Computed values

- Ga vacancy near the pseudomorphic Al0.25Ga0.75N/GaN(0001) interface, 4.2 Å into the GaN from interface 2, the N face, (000-1), of GaN against Al0.25Ga0.75N, at a site bonded to 4 N, Fermi level at the VBM of GaN, against α-Ga: DFT-HSE06 (remark: one site in one model; the defect moves or rebonds away from this site; a hybrid's energy for a metal is a doubtful reference; not checked against measurements) formation energy (charge +4) 5.14 eV, formation energy (charge +2) 6.20 eV
- C2H5 adsorbed on CO-precovered Ir(111) with 7.8 CO per nm², 1.03 nm² cell: rev-vdW-DF2 (remark: this method missed its lab check on clean surfaces; the layer rearranges into a higher form than its reference, and a lower one may exist) formation energy (against CH4(g) and H2(g)) 1.30 eV, change in adsorption energy from the clean surface (positive if weaker) 0.52 eV
- HfC in Fm-3m, neutral hafnium vacancy defect: RPBE on r²SCAN geometries (remark: not checked against measurements; the vacancy reconstructs) formation energy (against bulk Hf) 8.19 eV
- an O vacancy in amorphous In-Ga-Mg oxide (In:Ga:Mg = 1:1:1), mean over 4 sites with 1 In + 1 Ga + 1 Mg around the O site, Fermi level at the conduction band minimum, against ½O2: DFT-HSE06 (remark: a learned potential made the glass; not checked against measurements; at some sites another trap is over 1 eV lower) formation energy (charge 0) 3.84 eV
- atomic carbon adsorbed on molybdenum (321) with oxygen preadsorbed at 18.9 atoms/nm², 1.11 nm² cell: rev-vdW-DF2 (remark: this method missed its lab check on clean surfaces; the surface itself rearranges; the layer rearranges into a higher form than its reference, and a lower one may exist; the layer has a lower arrangement that the search missed; may include a further rebuilding of the surface) formation energy (against CH4(g) and H2(g)) 0.82 eV, change in adsorption energy from the clean surface (positive if weaker) -0.17 eV
- oxygen vacancy (V_O) in amorphous indium titanium oxide with In:Ti = 5:1, mean over 6 sites with 3 In around the O site, Fermi level at the conduction band minimum, against ½O2: DFT-HSE06 (remark: a learned potential made the glass; not checked against measurements; single trapped electrons weren't searched, and may be lower in hybrids; some of its traps are shallow in r2SCAN, and may ionise in a larger cell) formation energy (charge 0) 2.93 eV
- Hf(HN(CH3)2)(N(CH3)2)2Cp(NH) adsorbed on Hf/N-terminated HfN(100): optB88-vdW//rev-vdW-DF2 (remark: the same calculation in rev-vdW-DF2 missed its lab check; some starts fell apart, so it may be short-lived) formation energy (against Hf(s), CH4(g), NH3(g) and H2(g)) 4.25 eV
- silicon vacancy near the interface of HfO2/SiO2 on the (001) surface of Si, 3.0 Å into the Si from interface 1, the upper (001) face of Si against SiO2, at a site bonded to 4 Si, Fermi level at the VBM of Si, against Si: HISS (remark: one site in one model; not converged with the cell's size; not checked against measurements) formation energy (charge -2) 6.93 eV
- Si substituting for Al near the a-Al2O3/a-SiO2 interface, 4.9 Å into the amorphous Al2O3 from interface 2, at a site bonded to 5 O, Fermi level at the VBM of amorphous Al2O3, against Si and fcc Al: DFT-r2SCAN (remark: one site in one model; not checked against measurements) formation energy (charge +2) 0.00 eV
- SiI3* on Si-precovered Ni-terminated δ-Ni2Si(100) (cell axes ordered b < a < c, 13.4 Si per nm²), 1.05 nm² cell: rev-vdW-DF2 (remark: this method missed its lab check on clean surfaces; the surface itself rearranges) formation energy (against HI(g), SiH4(g) and H2(g)) -3.56 eV
- H_i near the amorphous-Al2O3/β-Ga2O3(-201) heterointerface, 5.0 Å into the β-Ga2O3 from interface 2, bonded to 1 O at charge +1, bonded to 2 Ga at charge -1, Fermi level at the VBM of β-Ga2O3, against H2 molecules: HISS (remark: one site in one model; not checked against measurements) formation energy (charge +1) -3.76 eV, formation energy (charge -1) 6.19 eV
- Co(cyclo[C(CHCH3)CHCHCHCH]) adsorbed on Co/Si-terminated CoSi2(110): RPBE//rev-vdW-DF2 (remark: the same calculation in rev-vdW-DF2 missed its lab check; the surface itself rearranges) formation energy (against Co(s), CH4(g) and H2(g)) 7.66 eV
- Ni(CH3N(CH3)CH2CHN(CH3)CH3)Cl2 adsorbed on NiAl(100) terminated by a layer of Al atoms: r²SCAN+rVV10//rev-vdW-DF2 (remark: the same calculation in rev-vdW-DF2 missed its lab check; some starts fell apart, so it may be short-lived) formation energy (against Ni(s), CH4(g), NH3(g), HCl(g) and H2(g)) 0.44 eV
- atomic H adsorbed on Al-terminated γ-TiAl(110) precovered with 4.4 N(CH3)2 per nm², 1.37 nm² cell: RPBE//rev-vdW-DF2 (remark: the same calculation in rev-vdW-DF2 missed its lab check on clean surfaces) formation energy (against H2(g)) -0.60 eV, change in adsorption energy from the clean surface (positive if weaker) -0.20 eV
- oxygen interstitial near the interface between monoclinic HfO2(001) and amorphous SiO2, 5.1 Å into the monoclinic HfO2 from interface 2, bonded to 3 Hf + 1 O at charge +2, bonded to 3 Hf at charge -2, Fermi level at the VBM of monoclinic HfO2, against O2 molecules: DFT-r2SCAN (remark: one site in one model; not converged with the cell's size; not checked against measurements) formation energy (charge +2) 0.87 eV
- adsorbed CH3CH(CH2)OH on Pt(111): rev-vdW-DF2 (remark: this method missed its lab check) formation energy (against CH4(g), H2O(g) and H2(g)) 1.75 eV
- missing O atom near the Si(001) interface with nitrided SiO2, 5.4 Å into the amorphous SiO2 from interface 1, at a site bonded to 2 Si, Fermi level at the VBM of Si, against O2 molecules: DFT-r2SCAN (remark: one site in one model; not checked against measurements) formation energy (charge 0) 5.22 eV
- a Si vacancy near the interface of Si2N2O on Si(001), 5.2 Å into the Si from interface 1, at a site bonded to 4 Si, Fermi level at the VBM of Si, against Si: DFT-HSE06 (remark: one site in one model; a nearby site is lower; a lower state of another sort isn't counted; not checked against measurements) formation energy (charge +1) 3.45 eV, formation energy (charge -1) 4.21 eV, formation energy (charge -2) 5.35 eV
- Zr(C2H5)CpCl2 adsorbed on Al-terminated D023-ZrAl3(110): rev-vdW-DF2 (remark: this method missed its lab check; a bond is so stretched that an adsorbate may be little more than its pieces) formation energy (against Zr(s), CH4(g), HCl(g) and H2(g)) 1.55 eV
- Si substituting for Hf near the a-HfO2/a-In3GaZn2O8 interface, 6.2 Å into the amorphous HfO2 from interface 1, at a site bonded to 6 O, Fermi level at the VBM of amorphous In3GaZn2O8, against Si and hcp Hf: HISS (remark: one site in one model; a hybrid's energy for a metal is a doubtful reference; not checked against measurements) formation energy (charge 0) 3.13 eV
- CH3CHCH adsorbed on Si/Ti-terminated Ti5Si3(0001): optB88-vdW//rev-vdW-DF2 (remark: the same calculation in rev-vdW-DF2 missed its lab check; the program warned about an electronic state; some starts fell apart, so it may be short-lived) formation energy (against CH4(g) and H2(g)) 1.24 eV
- interstitial O near the SiO2/Si0.5Ge0.5(001) interface, with the Si0.5Ge0.5 strained to Si, 0.1 Å into the Si0.5Ge0.5 from interface 1, bonded to 2 Si at charge 0, bonded to 2 Si at charge -2, Fermi level at the VBM of Si0.5Ge0.5, against O2 molecules: DFT-HSE06 (remark: one site in one model; not checked against measurements) formation energy (charge 0) -3.88 eV
- Ni(CH2CHCH2)Cp adsorbed on Si-terminated NiSi2(111) precovered with 15.6 Ni per nm², 1.15 nm² cell: rev-vdW-DF2 (remark: this method missed its lab check on clean surfaces) formation energy (against Ni(CH2CHCH2)Cp(g)) -2.47 eV
- N on O's site in amorphous In-Zn oxide (In:Zn = 5:1), at an O site originally bonded to In at 2.05 Å, In at 2.09 Å, In at 2.09 Å, Fermi level at the conduction band minimum, against ½N2 and ½O2: HISS (remark: a learned potential made the glass; not checked against measurements, and a related check on crystals missed; one site in one model; may include the glass's own relaxation; includes a lasting rearrangement of the glass) formation energy (charge +1) 5.37 eV, formation energy (charge -1) 3.71 eV
- RhCp adsorbed on Rh(100): r²SCAN+rVV10//rev-vdW-DF2 (remark: the same calculation in rev-vdW-DF2 missed its lab check) formation energy (against Rh(s), CH4(g) and H2(g)) 4.91 eV
- cyclo[C(CH3)CH(Si)CHCHCH]/ScSi(010), Sc/Si termination, axes c < a < b: optB88-vdW//rev-vdW-DF2 (remark: the same calculation in rev-vdW-DF2 missed its lab check; some starts fell apart, so it may be short-lived) formation energy (against CH4(g), SiH4(g) and H2(g)) 5.11 eV
- interstitial oxygen close to the interface of SiO2 with the (11-20) face of 4H-SiC, 1.1 Å into the 4H-SiC from interface 2, bonded to 2 Si at charge 0, bonded to 2 Si at charge -2, Fermi level at the VBM of 4H-SiC, against O2 molecules: DFT-r2SCAN (remark: one site in one model; the defect moves or rebonds away from this site; not checked against measurements) formation energy (charge 0) 0.49 eV
- CH3CHOH adsorbed on Ru(0001) precovered with 0.6 cymene per nm², 1.59 nm² cell, cymene: p-cymene: RPBE//rev-vdW-DF2 (remark: the same calculation in rev-vdW-DF2 missed its lab check on clean surfaces) formation energy (against CH4(g), H2O(g) and H2(g)) 2.59 eV
- F on O's site in amorphous In-Zn oxide (In:Zn = 1:3), mean over sites, Fermi level at the conduction band minimum, against ½F2 and ½O2: DFT-HSE06 (remark: a learned potential made the glass; not checked against measurements; some sites trap no further electrons) formation energy (charge +1) -1.22 eV
- one F atom replacing one O atom in amorphous Ga-Zn oxide (Ga:Zn atomic ratio 1:1), mean over sites, Fermi level at the conduction band minimum, against ½F2 and ½O2: HISS (remark: a learned potential made the glass; not checked against measurements; some of its traps are shallow in r2SCAN, and may ionise in a larger cell) formation energy (charge -1) 0.16 eV
- Ga substituting for Hf near the a-HfO2/a-InGa3Zn2O8 interface, 1.9 Å into the amorphous HfO2 from interface 1, at a site bonded to 6 O, Fermi level at the VBM of amorphous InGa3Zn2O8, against α-Ga and hcp Hf: DFT-HSE06 (remark: one site in one model; not converged with the cell's size; a hybrid's energy for a metal is a doubtful reference; not checked against measurements) formation energy (charge +1) 4.76 eV
- one Cl atom replacing one O atom in amorphous Ga-Zn oxide (Ga:Zn atomic ratio 5:1), at an O site originally bonded to Ga at 1.86 Å, Ga at 1.86 Å, Ga at 1.95 Å, Fermi level at the conduction band minimum, against ½Cl2 and ½O2: HSE06 (relaxed in HSE06) (remark: a learned potential made the glass; not checked against measurements; one site in one model; the ion has left its site, so it's more like an interstitial near a neutral vacancy) formation energy (charge -1) 1.96 eV